First-principles data

Crystal	Symmetry	Theory	E$_{f}$ [eV atom⁻¹]	experiment
beta-Mg3As2	P-3m1	r²SCAN	-0.76	Mg3As2 (cubic, Ia-3): formation enthalpy = -421 kJ/mol
Zn$_{2}$NH$_{2}$Cl$_{3}$	No. 5	r2SCAN+rVV10	-1.03	-
NiLaAs	No. 187	r²SCAN	-1.16	-
HfAlF$_{7}$	No. 4	r²SCAN	-3.97	-
BiLiOTe	No. 156	vdW-DF3-opt2	-0.94	-
YCr2Ga	Fm-3m	r2SCAN+rVV10	-0.18	-
ZrPtSe$_{4}$	No. 164	r2SCAN+rVV10	-0.99	-
LiAgCl2	P4/mmm	r2SCAN+rVV10	-1.36	-
Bi$_{2}$O$_{2}$ICl	No. 99	r2SCAN+D4	-1.27	-
Y$_{2}$La$_{3}$C	No. 194	r²SCAN	-0.18	-
Cu$_{2}$LaSi$_{2}$	No. 139	r²SCAN	-0.61	-
TaGe$_{2}$	No. 140	r2SCAN+rVV10	0.03	-
TlNbZrC	No. 186	r²SCAN	-0.57	-
NaSm(CO3)2	R-3	r²SCAN	-2.25	-
Ti$_{2}$Ba$_{3}$O$_{7}$	No. 139	r²SCAN	-3.33	-
orthorhombic SnSe	No. 62	vdW-DF-cx	-0.45	formation enthalpy = -88.7 kJ/mol (298.15 K)